Crystal, Space group, Functional, Remark, Maximum zone-center phonon frequency (no LO-TO splitting) [1/cm]
CoCu₂Al, No. 160, EAM (force field), without LO-TO splitting, 290